Computed values

rev-vdW-DF2 run on bare Cu(111), ordered monolayer of the amine C8H19N (R-NH2 → RNH2*, R = octyl), 5.21 molecules per nm², 2 per cell (remark: not every molecule is bonded to the surface) finished: number of gauche defects in the tails = 0 per cell, average number of bonds formed with the substrate = 0.5 per molecule, bond length between the molecule's anchoring N atom and the substrate Cu = 2.14 Å
rev-vdW-DF2 with spin-orbit coupling run on a 3-layer stack of H-MoTe2 in AbA CaC AbA stacking, sites lettered from the bottom, anions in capitals, doped by two symmetric gates, carriers at 300 K, atoms held fixed, steps are vacuum above minus below, each extrapolated to the plane midway between the outermost atoms (remark: the same calculation in r2SCAN+rVV10 missed its lab check) finished: Δφ (3×10¹³ holes/cm²) = 0.0 mV, Δφ (1×10¹³ holes/cm²) = 0.0 mV, Δφ (0.3×10¹³ holes/cm²) = 0.0 mV, electrostatic potential jump in the absence of free carriers = 0.0 mV, step in electrostatic potential with 0.3×10¹³ excess electrons per cm² = 0.0 mV, step in electrostatic potential with 1×10¹³ excess electrons per cm² = 0.0 mV
ωB97X-D3(BJ) run on gaseous Te(CF3)2, name: bis(trifluoromethyl)tellurium finished: q_Hirshfeld(Te) = 0.16 e, Hirshfeld charge on each trifluoromethyl ligand = -0.08 e
r2SCAN meta-GGA run on P at the Σ11 (332)[11̄0] STGB in bcc Mo, replacing Mo at the most open boundary site, coverage of one solute atom per 0.93 nm² (remark: this method missed its lab check) finished: E_seg relative to a substitutional site in bulk Mo (negative if bound) = -0.35 eV
DD-RSH-CAM run on α-GeTe (space group R3m), Ta on Ge's site finished: shortest Ta–Te bond length, q = +3 = 2.61 Å, Ta displacement from the ideal lattice site, charge state +3 = 2.76 Å, shortest Ta–Te bond length, q = +1 = 2.67 Å, Ta displacement from the ideal lattice site, charge state +1 = 2.86 Å, shortest Ta–Ge bond length, q = 0 = 2.65 Å, Ta displacement from the ideal lattice site, charge state 0 = 2.85 Å
rev-vdW-DF2 run on SiCl2SiCl3 adsorbed on Si-terminated PtSi(011) (axes b < a < c) finished: net atoms-in-molecules (AIM) charge of the adsorbate = -0.15 e, ΔΦ upon adsorption (1 adsorbate per 1.58 nm²) = 0.17 eV, wavenumber of the stiffest harmonic adsorbate mode = 570 cm⁻¹
r2SCAN meta-GGA run on amorphous InGaZnO_x (In/Ga/Zn molar ratio 1/3/2), O atom (bonded to 2 Ga and 1 Zn at 1.84 to 1.96 Å), defect-free, melt-quenched sample 2 (remark: such values missed their lab check; a learned potential made the glass) finished: ¹⁷O quadrupolar coupling constant C_Q = 5.59 MHz, η_Q = 0.45
transition-state theory on optB88-vdW//r2SCAN+rVV10 (no better than guessing on published processes) run on bare TiN(100) versus amorphous SiO2 with 4.1 OH per nm², initial uptake of RuO4 after the inhibitor butyl(dimethylamino)dimethylsilane (100 Pa; a full layer wherever it stays), precursor at 10 Pa (remark: r2SCAN+rVV10 missed its lab check on sticking probabilities; first steps on ideal surfaces, not a film's selectivity; one patch of a glass that a learned potential made; the slab has a lower form; this approach missed its lab check on selectivity; uptake on SiO2 may be too high; uptake on TiN(100) may be too high) finished: log₁₀ of the uptake selectivity ratio, TiN(100) over SiO₂, at 150 °C = 7.4, log₁₀ of the uptake selectivity ratio, TiN(100) over SiO₂, at 250 °C = 7.4
HSE06-D3//r2SCAN+rVV10 run on HCl adsorbed on a free monolayer of MoS2, coverage 0.72 per nm², intact (remark: not checked against measurements) finished: adsorption energy (negative if bound) = -0.23 eV
DD-RSH-CAM run on ZrO₂ (space group Pca2₁, #29), antimony-for-zirconium substitution finished: shortest Sb–O bond length, q = +1 = 1.94 Å, Sb displacement from the ideal lattice site, charge state +1 = 0.22 Å, shortest Sb–O bond length, q = -1 = 2.03 Å, Sb displacement from the ideal lattice site, charge state -1 = 0.22 Å
r2SCAN ΔSCF on HSE06 geometries run on a-Al₂O₃-coated a-InGaZnO₄, Zn atom (bonded to 4 O at 1.94 to 2.06 Å; 2.3 Å from the defect's centre; 7.0 Å into the amorphous InGaZnO4 from the interface) at an O vacancy (charge 0; 6.4 Å into the amorphous InGaZnO4 from the interface) in a stack (remark: atoms' shifts narrowly missed their lab check; one small model of the interface) finished: ΔE_B(Zn 2p) relative to the same atom in the defect-free system = 0.47 eV
r2SCAN+rVV10//rev-vdW-DF2 run on reaction Ru(chd)(CO)3* + O* → Ru(cyclo[CH2CHCHCHCHCH])(CO)3* + OH* on Ru(0001) precovered with 5.0 O per nm², 1.59 nm² cell, chd: 1,3-cyclohexadiene (remark: the same calculation in rev-vdW-DF2 missed its lab check on clean surfaces' barriers; the clean surface's cell may differ in width) finished: change in transition-state energy from the clean surface, with both energies relative to the gas = 1.19 eV
LAK + Landauer transport run on hcp Ru(0001) capped with CsCl-type RuSi(110), bottom-up layer order, 15:8 surface-cell ratio, up to 0.8% applied strain, close-packed rows parallel (remark: the same calculation in r2SCAN missed its lab check on sharp joins of pure metals; an idealized interface) finished: Sharvin-corrected specific resistance = 4.75 fΩ m², mean probability of electron backscattering into the lower Ru for incidence from that side = 90.4 %, mean reflection probability, electrons incident from upper RuSi = 62.1 %, G/A (Landauer) = 0.1606 ×10¹⁵ S/m²
RPBE run on contact between two (110) faces of WSi₂ in the C11b structure separated by 7.1 chlorine atoms per square nanometre, sequence from the lowest layer up, close-packed atomic rows parallel to each other (remark: the same calculation in r2SCAN missed its lab check; an idealized interface; a small or negative work is unsure) finished: separation energy per unit area at the weakest plane = 0.00 J m⁻²
r2SCAN ΔSCF run on amorphous In-Ga-Zn oxide (In:Ga:Zn = 5:1:3), metal with a share of the trapped electrons at an O vacancy (charge 0) (remark: not checked against measurements; a learned potential made the glass; some sites may ionize in a larger cell; some sites aren't minima in HSE06) finished: In 3d XPS binding-energy shift from the element's average in the defect-free film (mean over the 6 sites 5-fold coordinated by O) = -0.39 eV
transition-state theory on HSE06-D3(BJ)//r2SCAN+rVV10 run on amorphous SiO2 with 4.1 OH per nm², carrying the product of O-H* + RuCp2 → O-Ru(C5H5)* + CpH, reaction Ru(C5H5)* + H2 → RuH* + CpH, 1.45 nm² periodic slab, gas held at 10 Pa (remark: not checked against measurements; one patch of a glass that a learned potential made; the precursor's own reaction is doubtful; the slab has a lower form) finished: E_a for desorption of the gaseous product (Arrhenius, 250 °C) = 3.61 eV, log10(k_des/s⁻¹) of the gaseous product at 250 °C = -16.1
HISS run on Si dangling bond (backed by three C) with added F near the interface of nitrided SiO2 on the polar faces of 4H-SiC, 0.7 Å into the 4H-SiC from interface 1, the Si face, (0001), of 4H-SiC against nitrided SiO2 (remark: one site in one model; the site was built around H, so may be tight; a lower structure may be missing; not checked against measurements) finished: ΔE_pass (molecular F₂ reference, E_F at 4H-SiC midgap, negative if exothermic) = -5.89 eV, passivation reaction energy (negative if exothermic) from HF, releasing 1/2 H2 (Fermi level at mid-gap of 4H-SiC) = -2.85 eV
scalar-relativistic MP2 run on an isolated pair of neutral Sc and Sn atoms, lowest electronic state found, head-on collision, by centre-of-mass energy (remark: not checked against measurements) finished: closest-approach distance at 1 eV = 2.073 Å, closest-approach distance at 3 eV = 1.903 Å, closest-approach distance at 10 eV = 1.678 Å, closest-approach distance at 30 eV = 1.424 Å, closest-approach distance at 100 eV = 1.122 Å, closest-approach distance at 300 eV = 0.846 Å
DFT (PBEsol) run on Nb at the coincidence interface of Mo(001) with TiN(001), one solute atom per 0.79 nm², matched at 8:9 surface cells, rotated by 45°, TiN strained by -0.7% and -0.7% (remark: the same calculation in r2SCAN missed its lab check; an idealized interface, with no sites tried inside the TiN) finished: change in Griffith work of interfacial separation per solute atom (Rice-Wang, negative if embrittling), solute on the molybdenum fracture surface = 0.34 eV
r2SCAN with semicore states run on amorphous InGaZnO_x (In/Ga/Zn molar ratio 2/1/1), O atom (bonded to 1 In, 2 Ga and 1 Zn at 1.94 to 2.39 Å), defect-free, melt-quenched sample 4 (remark: such values missed their lab check; a learned potential made the glass) finished: ¹⁷O quadrupolar coupling constant C_Q = -1.44 MHz
rev-vdW-DF2//r2SCAN+rVV10 run on W(NtBu)2(NMe2)2 adsorbed on bare monoclinic HfO2(-111), coverage 0.57 per nm², intact (remark: not checked against measurements) finished: adsorption energy (negative if bound) = -2.38 eV
r2SCAN with HSE06 band edges + a polaron self-interaction correction run on Pb₂ZrTiO₆ (space group R3m, #160), hydrogen-for-oxygen substitution, at the 9b lattice site, whose 1 titanium and 1 zirconium neighbours lie at a mean distance of 2.05 Å (remark: a charge may not be stable; this method missed its lab check on levels) finished: no-phonon line energy for hole trapping by the defect in charge state 0 = 3.23 eV, lattice relaxation energy for hole capture by the 0 charge state = 0.87 eV, ⟨ħω⟩ (h⁺ capture, initial q = 0) = 78 meV, classical barrier ΔE_b for non-radiative hole capture in the 0 charge state = 1.60 eV, emission bandwidth at 300 K for hole capture by a center of charge 0 = 0.64 eV
r2SCAN+rVV10//rev-vdW-DF2 run on CH₃NHCH₂* → CH₃NHCH* + H* on Ir(111) (remark: not checked against measurements) finished: ΔE_rxn (species adsorbed separately) = -0.25 eV
rev-vdW-DF2 on r2SCAN+rVV10 geometries run on amorphous carbon-doped silicon oxide (SiCOH) with a methyl/Si molar ratio of two thirds (represented by Si₂₇C₁₈O₄₅H₅₄), reaction Si-O + HBr → Si-Br + H-O of one molecule with one Si-O bond, single typical site: bond length 1.62 Å, Si under attack with 4 O neighbors, departing O with 2 Si neighbors and a bond angle of 139° (remark: barely checked against measurements; the glass is a bond-switching model; probably about 0.2 eV too low, to judge by coupled cluster on molecules) finished: E_TS (vs. free gas + empty glass) = 1.17 eV, barrier to reaction from the molecule's energetically most favourable state beside the bond = 1.54 eV